compound & system & theory & remark & result \\
\hline
5-layer stack of WS2 in AbA BcB CaC BcB CaC stacking & anion positions in capital letters, lowest atomic plane first & optB86b-vdW & not checked against measurements & mean electrostatic potential at layer 2's atoms minus layer 1's (from the bottom) -49.6 mV; mean electrostatic potential at layer 3's atoms minus layer 2's (from the bottom) -56.8 mV; mean electrostatic potential at layer 4's atoms minus layer 3's (from the bottom) 56.2 mV; mean electrostatic potential at layer 5's atoms minus layer 4's (from the bottom) -63.9 mV \\
vdW stack of 4 MoSe$_{2}$ monolayers in AbA/BcB/AbA/BaB registry & anion positions in capital letters, lowest atomic plane first & r2SCAN+rVV10 & not checked against measurements & mean electrostatic potential at layer 2's atoms minus layer 1's (from the bottom) -38.3 mV; electron transfer upward from layer 1 to layer 2 1.41 ×10¹² cm⁻²; mean electrostatic potential at layer 3's atoms minus layer 2's (from the bottom) 46.3 mV; electron transfer upward from layer 2 to layer 3 -1.53 ×10¹² cm⁻²; mean electrostatic potential at layer 4's atoms minus layer 3's (from the bottom) -6.9 mV; electron transfer upward from layer 3 to layer 4 0.10 ×10¹² cm⁻² \\
5-layer stack of BN in Ab Ba Cb Bc Cb stacking & anion positions in capital letters, lowest atomic plane first & LDA & not checked against measurements & mean electrostatic potential at layer 2's atoms minus layer 1's (from the bottom) 12.7 mV; mean electrostatic potential at layer 3's atoms minus layer 2's (from the bottom) -143.0 mV; mean electrostatic potential at layer 4's atoms minus layer 3's (from the bottom) -2.6 mV; mean electrostatic potential at layer 5's atoms minus layer 4's (from the bottom) -17.0 mV \\
5-layer stack of WSe2 in AbA CaC AbA BcB CbC stacking & anion positions in capital letters, lowest atomic plane first & rev-vdW-DF2 with spin-orbit coupling & not checked against measurements & mean electrostatic potential at layer 2's atoms minus layer 1's (from the bottom) 59.7 mV; mean electrostatic potential at layer 3's atoms minus layer 2's (from the bottom) -51.2 mV; mean electrostatic potential at layer 4's atoms minus layer 3's (from the bottom) -52.3 mV; mean electrostatic potential at layer 5's atoms minus layer 4's (from the bottom) -10.7 mV \\